DFT results

DFT (LDA) predicts that orthorhombic KZrF₅ (space group Immm, No. 71) (-0.5% biaxial strain in the (001) plane) has a strain-induced change in total energy of 0.401 meV/atom and a ⟨σ∥⟩ (tension positive) of -0.729 GPa.
DFT-PBEsol gives delafossite YCuO2 (space group R-3m) (+1% uniaxial strain along [11-20]) a strain-induced change in total energy of 0.689 meV/atom and a σ (uniaxial, tension positive) of 1.464 GPa.
DFT-r2SCAN predicts that hexagonal BiTeF (space group P6₃mc, No. 186) (+2% biaxial strain in the (0001) plane, other dimensions held) has a strain-induced change in total energy of 6.741 meV/atom and a ⟨σ∥⟩ (tension positive) of 1.856 GPa.
PET-OMat-S (machine-learned potential) gives MoIr3 (space group P63/mmc) (+1.5% biaxial strain in the (0001) plane) a strain-induced change in total energy of 11.17 meV/atom and a ⟨σ∥⟩ (tension positive) of 8.512 GPa.
r²SCAN-L gives tetragonal zirconium(IV) silicate (space group I4₁/amd, No. 141) (+2% biaxial strain in the (110) plane) a strain-induced change in total energy of 8.154 meV/atom and a ⟨σ∥⟩ (tension positive) of 6.104 GPa.
DFT-r2SCAN gives tetragonal CuPN₂ (space group I4̄2d, No. 122) (+2.25% uniaxial strain along [110], other dimensions held) a strain-induced change in total energy of 4.673 meV/atom and a σ (uniaxial, tension positive) of 7.343 GPa.
DFT-r2SCAN predicts that monoclinic Be₂Zn₂TeSe₃ (space group Pm, No. 6) (+1% biaxial strain in the (100) plane) has a strain-induced change in total energy of 1.924 meV/atom and a ⟨σ∥⟩ (tension positive) of 1.425 GPa.
DFT-r2SCAN gives cubic Cr₂Co (space group Fd3̄m, No. 227) (-0.5% biaxial strain in the (111) plane) a strain-induced change in total energy of 0.780 meV/atom and a ⟨σ∥⟩ (tension positive) of -2.227 GPa.
SevenNet-l3i5 (machine-learned potential) predicts that rock-salt ScSe (space group Fm-3m) (+1.5% biaxial strain in the (110) plane) has a strain-induced change in total energy of 3.091 meV/atom and a ⟨σ∥⟩ (tension positive) of 1.587 GPa.
r²SCAN+rVV10 gives ZrMo2O8 (space group C2/m) (+2.25% shear strain between [100] and [010]) a strain-induced change in total energy of 0.979 meV/atom and a shearing stress (τ) of 0.966 GPa.
DFT-PBEsol predicts that kesterite copper zinc tin sulphide (+2.4% biaxial strain in the (001) plane) has a strain-induced change in total energy of 5.752 meV/atom and a ⟨σ∥⟩ (tension positive) of 1.943 GPa.
DFT (LDA) gives tetragonal Na₂Bi₂O₂SSe (space group P4mm, No. 99) (+1.5% uniaxial strain along [001]) a strain-induced change in total energy of 0.930 meV/atom and a σ (uniaxial, tension positive) of 1.075 GPa.